{"compound": "LiCaIrH6", "space_group": "F-43m, #216", "method": "HSE06 hybrid DFT", "calculated Eg^dir [eV]": 4.884, "G_Hill [GPa]": 25.89, "VRH Young's modulus [GPa]": 66.03, "elastic constant C11 [GPa]": 93.51, "elastic constant C12 [GPa]": 26.64, "elastic constant C44 [GPa]": 21.80}
{"compound": "Rh3As2", "space_group": "P-3m1, #164", "method": "RPA@r²SCAN", "remark": "doubtful: it includes the strain energy of another functional's geometry", "heat of formation [eV/atom]": -0.3}
{"compound": "WAlO4", "space_group": "Cmmm, #65", "system": "-1.5% uniaxial strain along [001]", "method": "DFT (PBEsol)", "density of states within about 0.2 eV of the Fermi energy [states/eV per atom]": 0.212, "ΔE vs. the undeformed cell [meV atom⁻¹]": 2.741, "stress along the uniaxial loading direction (positive for tension) [GPa]": -6.000}
{"compound": "KNaTeBr6", "space_group": "P312, #149", "method": "DFT (PBEsol)", "mean atomic volume [Å3/atom]": 36}
{"compound": "NiSi", "space_group": "Pmmn, #59", "method": "r2SCAN meta-GGA", "electrical resistivity at 300 K [uOhm cm]": 11, "experiment": "NiSi (Pnma): resistivity = 14 μΩ cm"}
{"compound": "LiSr2CuSb2", "space_group": "P-6m2", "method": "vdW-DF-C09", "reciprocal of the direction-averaged inverse hole effective mass [mₑ]": 0.118}
{"compound": "B2Se2ClF", "space_group": "Amm2, #38", "method": "rVV10", "effective mass of electrons [mₑ]": 0.60}
{"compound": "L12 Ni3Fe", "space_group": "Pm-3m", "system": "+1.2% biaxial strain in the (001) plane", "method": "DFT (PBEsol)", "density of states within about 0.2 eV of the Fermi energy [states/eV per atom]": 0.748, "mean Fermi speed [10⁵ m/s]": 2.959, "spin polarization ratio near the Fermi energy [%]": -57.85, "max. atomic spin moment ms [μ_B]": 2.884, "ΔE vs. the undeformed cell [meV atom⁻¹]": 2.654, "average in-plane stress (tensile positive) [GPa]": 3.264, "experiment": "unstrained Ni3Fe (Pm-3m): ordered moment = 3 μB (for Fe, ordered alloy, approximate value, neutron scattering)"}
{"compound": "Nb8Tl", "space_group": "Fmmm", "system": "on the lattice of Nb8Al", "method": "DFT (PBEsol)", "density of states within about 0.2 eV of the Fermi energy [states/eV per atom]": 0.880}
{"compound": "BaNi2P2", "space_group": "I4/mmm, #139", "system": "+3.6% biaxial strain in the (001) plane", "method": "HSE06 hybrid DFT", "lowest zone-centre optic mode frequency (negative when imaginary) [cm^-1]": -76.95}
{"compound": "V2TiSiC4", "space_group": "P3m1", "system": "+2.25% uniaxial strain along [0001]", "method": "HSE06 hybrid DFT", "density of states within about 0.2 eV of the Fermi energy [states/eV per atom]": 0.301, "ΔE vs. the undeformed cell [meV atom⁻¹]": 4.882, "stress along the uniaxial loading direction (positive for tension) [GPa]": 6.176}
{"compound": "BaMg2O3", "space_group": "Immm", "method": "DFT (PBEsol)", "calculated Eg^dir [eV]": 3.311}
{"compound": "NaLaTe2", "space_group": "R-3m, #166", "method": "DFT (PBEsol)", "Debye temperature from elastic constants [K]": 180.9}
{"compound": "Cs2NaLiTe2", "space_group": "P-4m2, #115", "method": "PET-OMat-S (machine-learned potential)", "heat of formation [eV/atom]": -1.0}
{"compound": "Heusler ScCo2Sn", "system": "+3% biaxial strain in the (001) plane", "method": "r2SCAN meta-GGA", "net magnetic moment μ [μ_B/atom]": 0.3, "experiment": "unstrained ScCo2Sn (Fm-3m): saturation moment per atom = 0.255 μB (at 4.2 or 5 K)"}
{"compound": "LaScCu2O4", "space_group": "P-3m1, #164", "method": "SevenNet-l3i5+D3(BJ) (machine-learned potential)", "G_Hill [GPa]": 20.45, "VRH Young's modulus [GPa]": 57.66, "elastic constant C11 [GPa]": 126.8, "elastic constant C12 [GPa]": 66.12, "elastic constant C13 [GPa]": 93.51, "elastic constant C33 [GPa]": 289.7}
{"compound": "LaCaSi4", "space_group": "I-4m2", "method": "r²SCAN+SOC", "mean atomic volume [Å3/atom]": 21}
{"compound": "GeSi5", "space_group": "Imm2", "method": "r2SCAN meta-GGA", "a [Å]": 3.872, "cell length b [Å]": 11.61, "cell parameter along the c axis [Å]": 5.471, "D_calc [g/cc]": 2.877, "mean nearest-neighbour distance [Å]": 2.360, "smallest first-neighbour distance of germanium [Å]": 2.391}
{"compound": "Ca2BN2H", "space_group": "R-3m, #166", "method": "PET-MAD-S 1.6 (machine-learned potential)", "elastic constant C44 [GPa]": 14.29, "isotropic Poisson ratio (VRH)": 0.337, "longitudinal wave velocity of the polycrystalline aggregate [km/s]": 5.661, "S-wave velocity of the polycrystalline material [km/s]": 2.804, "Debye temperature from elastic constants [K]": 375.1}
{"compound": "Cd2SnS2Te", "space_group": "P3m1, #156", "system": "on the lattice of Pb2SnS2Te", "method": "HSEsol", "calculated VBM–CBM gap [eV]": 0.4}
{"compound": "MgHg3S2SeTe", "space_group": "Cm", "method": "PBEsol+D3(BJ)", "remark": "doubtful: it relaxed to a cell whose proportions differ from the given one's by over 8%", "mean atomic volume [Å3/atom]": 26}
{"compound": "MgTiPtPd", "space_group": "F-43m, #216", "method": "BLYP", "density of states within about 0.2 eV of the Fermi energy [states/eV per atom]": 0.826, "mean Fermi speed [10⁵ m/s]": 3.526}
{"compound": "Na2HgSiS2Se2", "space_group": "Fmm2", "method": "HISS+SOC", "remark": "doubtful", "reciprocal of the direction-averaged inverse hole effective mass [mₑ]": 0.929}
{"compound": "SrAg2GaGe", "space_group": "Imm2", "system": "on the lattice of SrZn2GaGe", "method": "optB86b-vdW", "density of states within about 0.2 eV of the Fermi energy [states/eV per atom]": 0.368}
{"compound": "Ag3Al5", "space_group": "Cmm2, #35", "method": "PET-MAD-S 1.6 (machine-learned potential)", "incompressibility [GPa]": 93}
{"compound": "SO3", "space_group": "Pnna, #52", "method": "PET-OMAD-S+D3(BJ) (machine-learned potential)", "average κL at 300 K [W/mK]": 17.52, "isotopically pure lattice thermal conductivity κ_pure at 300 K, averaged over x, y and z [W/mK]": 17.56}
{"compound": "Ca6Si2O", "space_group": "Fm-3m, #225", "method": "SevenNet-l3i5 (machine-learned potential)", "remark": "without LO-TO splitting", "highest Γ-point phonon frequency [cm^-1]": 310}
{"compound": "CdZn4STe4", "space_group": "Imm2", "method": "HSE12", "mean atomic volume [Å3/atom]": 28}
{"compound": "ordered GaTe0.5S0.5", "space_group": "P-3m1, #164", "system": "+4.5% shear strain between [1-100] and [0001]", "method": "HSE06+D3", "remark": "without LO-TO splitting", "highest Γ-point phonon frequency [cm^-1]": 318}
{"compound": "HfNbFe", "space_group": "Imma, #74", "method": "r2SCAN meta-GGA", "remark": "without LO-TO splitting", "highest Γ-point phonon frequency [cm^-1]": 310}
{"compound": "Ca3SiO5", "space_group": "P-43m, #215", "method": "HSE06 hybrid DFT", "remark": "without LO-TO splitting", "highest Γ-point phonon frequency [cm^-1]": 942}
{"compound": "Zr3TaC", "space_group": "Pm-3m, #221", "method": "HSE06 hybrid DFT", "calculated VBM–CBM gap [eV]": 0.0}